Calculated properties

We ran r²SCAN+rVV10 on C8H4ClF3N4 (P212121) and found that its Vzz(Cl) is 34.7 ×10²¹ V/m², its EFG asymmetry parameter η at the Cl site is 0.23, its unsigned quadrupole coupling constant (QCC) of Cl is 68.5 MHz and its Cl NQR frequency ν_NQR (highest line) is 34.5 MHz.
We ran r²SCAN+rVV10 shifted to the HSE06 gap on orthorhombic rubidium trisulfide (No. 36) and found that its refractive index extrapolated to infinite wavelength is 1.96, its ε∞ is 3.86, its real refractive index (589 nm) is 2.06, its birefringence in the long-wavelength limit is 0.334, its optical anisotropy Δn (589 nm) is 0.404 and its photon energy hν at the 1 per micron onset of direct absorption is 2.60 eV.
We ran r²SCAN+rVV10 on monoclinic C10H8AgClN2 (No. 15) and found that its number of 1s electrons per hydrogen atom in filled states is 0.7, its occupied H 1s band center relative to the valence band maximum is -6.92 eV, its number of 3p electrons per chlorine atom in filled states is 5.7 and its occupied Cl 3p band center relative to the valence band maximum is -2.22 eV.
We ran r²SCAN+U on tetragonal CuGaCrO4 (No. 91) and found that its dNN(Cu–O) is 1.96 Å, its dNN(Ga–O) is 1.97 Å and its dNN(Cr–O) is 1.98 Å.
When monoclinic La3AgSn3 (No. 12) is calculated with r2SCAN (remark: metallic, and in good metals electrons carry most of the heat), the Pugh's ductility index (B/G) is 1.80, the longitudinal sound velocity vL is 3.87 km/s, the S-wave velocity VS is 2.19 km/s, the mean sound velocity vm is 2.43 km/s, the Debye temperature θD is 234 K and the κ_min is 0.48 W m-1 K-1.
We ran r2SCAN on Pd5AuZn4 (P4/mmm) and found that its small-sphere absorption in water over the 400–700 nm range is 24 μm²/μm³ and its small-sphere absorption in water over the 700–1350 nm range is 4.6 μm²/μm³.
When monoclinic CsThBS4 (No. 11) is calculated with r²SCAN+rVV10, the average volume per atom is 24.6 A^3/atom.
We ran r²SCAN+rVV10 on monoclinic La6AsP3Se2 (No. 12) and found that its La 5d projected DOS at the Fermi level (states/eV per La atom) is 0.49, its La 4f projected DOS at the Fermi level (states/eV per La atom) is 0.069, its As 4s projected DOS at the Fermi level (states/eV per As atom) is 0.001, its As 4p projected DOS at the Fermi level (states/eV per As atom) is 0.081, its P 3p projected DOS at the Fermi level (states/eV per P atom) is 0.061 and its Se 4p projected DOS at the Fermi level (states/eV per Se atom) is 0.053.
We ran r2SCAN on orthorhombic K2SbO2(PO4) (No. 62) and found that its dNN(P–O) is 1.50 Å, its dNN(Sb–O) is 1.97 Å and its dNN(K–O) is 2.63 Å.
When Cs2AgSc3F12 (R-3m) is calculated with r²SCAN shifted to the HSE06 gap, the refractive index extrapolated to infinite wavelength is 1.49, the ε∞ is 2.22, the real refractive index (589 nm) is 1.50, the birefringence in the long-wavelength limit is 0.047, the optical anisotropy Δn (589 nm) is 0.050 and the Abbe number Vd is 71.
We ran r2SCAN on monoclinic Ag5Au4Zn2 (No. 10) and found that its real part of the dielectric function at 633 nm is -16 and its ε2 at 633 nm is 9.0.
We ran r2SCAN on LaMgIn2 (P4/mmm) and found that its calculated band gap Eg is 0.00 eV.